First-principles data

Q: What does transition-state theory on HSE06-D3(BJ)//r²SCAN+rVV10 give for the reaction O-H* + Ru(EtCp)2 → O-Ru(EtCp)* + EtCpH (Ru(EtCp)2 = bis(ethylcyclopentadienyl)ruthenium) at a full inhibitor layer of acetic acid (bound by AcOH + OH* → C2H3O2* + H2O; 5.4 per nm²), less one molecule per cell, on amorphous Al$_2$O$_3$ with 7.2 OH/nm² (at a gas pressure of 10 Pa, in a 1.11 nm² simulation cell) (remark: not checked against measurements; from a constrained structure, not a true saddle; one patch of a glass that a learned potential made; the reference layer relaxed to a lower form; the slab has a lower form; with estimated vibrations)?
A: The Arrhenius activation energy for reaction from the adsorbed state (250 °C) is 2.83 eV, the lg(k/s⁻¹) for the reaction starting from the adsorbed state, 250 °C is -15.4, the lg(k$_{rev}$/s⁻¹), T = 250 °C is 7.6 and the log10 of the reaction probability at 250 °C is -25.7.

Q: What does r²SCAN ΔSCF on r²SCAN+rVV10 geometries give for an F atom (bonded to C; one of 3 alike) of gaseous trifluoroacetylacetone (enol) (Htfac) (isolated gas-phase molecule)?
A: The E$_B$(F 1s) (E$_{vac}$ = 0, calibrated to one experimental line) is 693.93 eV, the F 1s core-level shift with respect to H-bound F in gaseous HF is -0.38 eV, the F 1s CLS in the initial-state approximation, relative to F bonded to H in isolated HF molecules is 1.21 eV and the final-state effect on the F 1s core-electron binding energy shift from F bonded to H in gaseous HF is -1.59 eV.

Task: estimate the r²SCAN+rVV10//rev-vdW-DF2 result for the elementary step *NO → *N + *O on the Si-terminated (110) surface of Mo$_5$Si$_3$ (remark: the same calculation in rev-vdW-DF2 missed its lab check).
Answer: forward activation barrier from the adsorbed reactant 0.40 eV

Q: What does LAK on r²SCAN geometries give for an In atom (neighbours O at 2.10, 2.11, 2.14 and 2.18 Å; nearest metal Zn at 2.81 Å; 2.06 Å from the defect) with the most spin in its sphere at an O vacancy (charge +1; the missing O was bonded to 3 In and 1 Zn; nearest metals Zn at 1.9 Å, In at 2.1 Å, In at 2.4 Å, In at 2.7 Å and Zn at 3.6 Å) in amorphous In-Ga-Zn-O (In:Ga:Zn = 1:1:2) (remark: a learned potential made the glass; it may ionize in a larger cell; this form is never the stable one in HSE06)?
A: The l = 0 component of the spin population in the atom's PAW augmentation sphere is 0.122 electrons, the p component of the local spin magnetization in the PAW sphere is 0.068 electrons and the d spin density integrated over the atom's PAW sphere is 0.004 electrons.

Q: What does HSE06 give for interstitial Fe in α-quartz SiO2 in P3221 (net spin 3 μB at charge -1 and 2 μB at charge -2, in a metastable form at charge -2) (remark: from an extrapolated curve; such values missed their lab check)?
A: The Franck–Condon relaxation energy in charge state -2 after a vertical transition from charge state -1 is 2.76 eV.

Task: estimate the r²SCAN-D4//ωB97X-D3(BJ) result for CH$_3$CF⁺ formation from gas-phase CH$_3$CF$_2$ (e⁻ + CH$_3$CF$_2$ → CH$_3$CF⁺ + F + 2e⁻) (parent molecule: 1,1-difluoroethyl radical) (remark: not checked against measurements).
Answer: thermochemical threshold E$_{th}$(0 K) 13.57 eV

Task: estimate the harmonic transition-state theory on RPBE//rev-vdW-DF2 result for the reaction Hacac* → acac* + H* on Al/Ir-terminated IrAl(110) (Hacac: acetylacetone (enol), acac: acetylacetonate).
Answer: log10 of the reverse rate constant in s⁻¹ at 300 °C, per site at unit coverages 4.3 and reactive sticking coefficient at 300 °C (log10) -11.3

Task: estimate the r²SCAN+rVV10 result for the etch step (*Si)2(*SiH)SiCl + HCl(g) → (*Si)(*SiH)SiCl2 + *SiH (HCl breaking the Si-Si back bond) on dimer-reconstructed Si(100)-(2×1) surface with each dimer atom capped by one H (1.18 nm² surface cell) (remark: other bonds change too).
Answer: ZPVE correction to the activation barrier from the adsorbed state -0.04 eV, zero-point energy correction to the transition-state energy, relative to the separated reactants 0.00 eV and ΔE$_{ZPE}$ for the reaction, from isolated reactants to product 0.06 eV

Q: What does r²SCAN+rVV10 give for the reaction In-O + H2O → In-OH + H-O of one molecule with one In-O bond in amorphous InGaZnO$_4$ network (at one 2.09 Å bond picked as typical, with the attacked In bonded to 5 O, and the leaving O to 1 Ga, 1 Zn and 1 In at angles of 102° and 137° to the bond, with the molecule beside it, before it reacts) (remark: a learned potential made the glass; other bonds change too)?
A: The Bader charge on In at the site of attack is 1.92 e, the atoms-in-molecules (AIM) net charge of the leaving oxygen is -1.30 e, the net atomic charge of the molecule's O from Bader analysis is -1.32 e and the atoms-in-molecules (AIM) net charge of the transferred hydrogen is 0.64 e.

Q: What does r²SCAN+rVV10 give for vanadium at the B position in h-BN in No. 194?
A: The m$_{loc}$(V), q = -1, PAW-sphere projection is 2.24 Bohr magnetons.

Q: What does RPBE + defect scattering theory give for a $\mathrm{Co_{Si}}$ center in TaSi$_2$ in No. 180 (remark: not checked against measurements; it's magnetic in only some functionals)?
A: The average residual resistivity per at.% over crystal directions, dilute limit is 71.5 μΩ cm per at.%.

Q: What does transition-state theory on HSE06-D3(BJ)//r²SCAN+rVV10 give for the reaction N-H* + MoCl5 → N-MoCl4* + HCl on AlN(0001) with a mixed 3:1 NH$_2$:NH$_3$ termination, one group on every top Al atom (at a gas pressure of 10 Pa, in a 1.00 nm² simulation cell) (remark: r2SCAN+rVV10 missed its lab check on sticking probabilities; a lower path may exist; a proton moves first, over the path's highest saddle; includes a surface proton's move; other bonds change too; the polar slab has an unscreened field)?
A: The Arrhenius activation energy for reaction from the adsorbed state (250 °C) is 0.73 eV and the lg(k/s⁻¹) for the reaction starting from the adsorbed state, 250 °C is 6.6.

Q: What does r²SCAN-D4//ωB97X-D3(BJ) give for the gas-phase ion-pair formation e⁻ + ZrCl3(NHtBu) → ZrCl3⁻ + NHtBu⁺ (rearranged) + e⁻ (remark: not checked against measurements; a ground state's spin is unsure)?
A: The thermochemical threshold E$_{th}$(0 K) is 7.76 eV.

Q: What does r2SCAN give for an O atom (bonded to 1 In, 2 Ga and 1 Zn; 3.68 Å from the defect) at an O vacancy holding one H (charge +1; as H on metal; the missing O was bonded to 2 In and 1 Zn; nearest metals In at 1.9 Å, Zn at 2.3 Å, In at 2.6 Å, Ga at 2.9 Å and Ga at 3.3 Å) in amorphous In-Ga-Zn-O (In:Ga:Zn = 3:2:1) (remark: not checked against measurements; a learned potential made the glass; includes a lasting rearrangement of the glass; without the cell's charged background, about 0.2 eV higher per unit of positive charge; with the core hole its sign may differ)?
A: The initial-state ΔBE(O 1s) vs. the O mean in the defect-free film is 0.93 eV and the O 1s binding energy shift in the initial-state approximation, relative to the same atom without the defect is 0.40 eV.

Task: estimate the r²SCAN+rVV10//rev-vdW-DF2 result for the reaction cyclo[CH2CH2CH2CH2CH2]* → cyclo[CH2CH2CH2CH2CH]* + H* on Ru(10-11) (remark: not checked against measurements).
Answer: Δ$_r$E for separately adsorbed species -0.69 eV

Q: What does transition-state theory on ωB97M-V//r²SCAN+rVV10 with a CCSD(T) cluster correction give for the reaction SiH2(g) + H* → SiH3* (insertion in a surface bond) at a surface C atom on H-covered 4H-SiC(000-1) (0.98 nm² cell) (remark: not checked against measurements; a structure isn't fully relaxed)?
A: The base-10 logarithm of the per-site rate (s⁻¹, per free site) of barrier crossing from the gas at 1 Torr and 1100 °C is 1.7, the base-10 logarithm of the per-site rate (s⁻¹, per free site) of barrier crossing from the gas at 1 Torr and 1350 °C is 2.0 and the base-10 logarithm of the per-site rate (s⁻¹, per free site) of barrier crossing from the gas at 1 Torr and 1600 °C is 2.2.

Q: What does DD-RSH-CAM give for Mo on Hf's site in HfO2 in Pca21 (remark: less sure for a partly filled d or f shell; a charge may not be stable)?
A: The trap level E$_t$ − E$_v$ (-/2-) is 6.22 eV, the trap depth E$_c$ − E$_t$ (-/2-) is 0.89 eV, the trap level E$_t$ − E$_v$ (2-/3-) is 6.29 eV, the trap depth E$_c$ − E$_t$ (2-/3-) is 0.81 eV, the trap level E$_t$ − E$_v$ (3-/4-) is 6.30 eV and the trap depth E$_c$ − E$_t$ (3-/4-) is 0.81 eV.

Task: estimate the r²SCAN+rVV10 result for a regular As-As bond near the Al$_2$O$_3$/As-terminated In$_{0.5}$Ga$_{0.5}$As(001) interface (1.2 Å into the In0.5Ga0.5As from interface 1, the upper As-terminated (001) face of In0.5Ga0.5As against Al2O3, total charge 0, reaction: among the atoms of As-As + H2O, a step that breaks As-Al and O-H and forms As-H) (remark: one path at one site in one model; a more direct path may be much lower; not checked against measurements).
Answer: energy barrier from the initial state to the transition state 0.44 eV and reverse barrier 1.00 eV

Task: estimate the r²SCAN-D4//ωB97X-D3(BJ) result for the gas-phase dissociative electron attachment e⁻ + In(CH2tBu)Cl2 → In(CH2tBu)Cl + Cl⁻ (remark: not checked against measurements).
Answer: thermochemical threshold E$_{th}$(0 K) 0.31 eV

Task: estimate the harmonic transition-state theory on optB88-vdW//rev-vdW-DF2 result for BH$_2$N(CH$_3$)$_2$* → N(CH$_3$)$_2$* + BH$_2$* on Mo(111) (remark: the same calculation in rev-vdW-DF2 missed its lab check on barriers).
Answer: log10 of the forward rate constant in s⁻¹ at 200 °C 8.0, log10 of the forward rate constant in s⁻¹ at 300 °C 9.0, log10 of the forward rate constant in s⁻¹ at 400 °C 9.7, log10 of the reverse rate constant in s⁻¹ at 300 °C, per site at unit coverages 5.2 and reactive sticking coefficient at 300 °C (log10) 0.0

Task: estimate the r2SCAN result for a free-standing (100) slab, 1.73 nm thick, of Ir in No. 225 (9 monolayers).
Answer: density of states at the Fermi level 0.868 states/(eV atom)

Q: What does harmonic transition-state theory on r²SCAN+rVV10//rev-vdW-DF2 give for the reaction of adsorbed cyclo[CCHCHCHCH] with adsorbed O to adsorbed cyclo[CCCHCHCH] and OH on Rh(211) (remark: the same calculation in rev-vdW-DF2 missed its lab check on barriers; the slab's lower magnetic state isn't used)?
A: The log10 of the forward reaction rate per site in s⁻¹ at unit coverages and 200 °C is -2.0, the log10 of the forward reaction rate per site in s⁻¹ at unit coverages and 300 °C is 0.6, the log10 of the forward reaction rate per site in s⁻¹ at unit coverages and 400 °C is 2.5 and the log10 of the reverse rate constant in s⁻¹ at 300 °C, per site at unit coverages is 1.7.

Task: estimate the transition-state theory on HSE06-D3(BJ)//r²SCAN+rVV10 result for MoCl5 adsorbed on a full inhibitor layer of bis(dimethylamino)dimethylsilane (bound by SiMe2(NMe2)2 + H* → SiC4H12N* + C2H7N; 3.1 per nm²), less one molecule per cell, on amorphous Ta2O5 with 4.7 OH per nm² (1.27 nm² cell) (remark: not checked against measurements; one patch of a glass that a learned potential made; the adsorbed precursor is ionized, so this holds only at about one per cell; the slab has a lower form; with estimated vibrations).
Answer: activation energy of non-dissociative desorption at 400 °C (Arrhenius) 0.80 eV, log10 k$_{des}$ (k$_{des}$ in s⁻¹) for desorption of the intact molecule at 250 °C 8.8, log10 k$_{des}$ (k$_{des}$ in s⁻¹) for desorption of the intact molecule at 400 °C 10.5 and log10 k$_{des}$ (k$_{des}$ in s⁻¹) for desorption of the intact molecule at 550 °C 11.6

Q: What does PBEsol on r²SCAN+rVV10 geometries give for rutile TiO2 with 1 Pb for Ti and 1 O vacancy in 12 formula units (lowest arrangement found, stress-free, space group Pm, the ideal rutile cell's axes a ≤ b) (remark: not checked against measurements; the rutile cell is partly reconstructed; the rutile cell can't hold a distortion that may lower it)?
A: The mean Z*$_{aa}$(O) is -2.89 e, the ⟨Z*$_{bb}$⟩ of O is -2.89 e and the mean oxygen Born dynamical charge along c is -3.41 e.